compound, space group, method, remark, highest phonon wavenumber at q = 0 (without LO–TO splitting) [cm⁻¹]
Sc2PdAg, Fm-3m, PBEsol, without LO-TO splitting, 228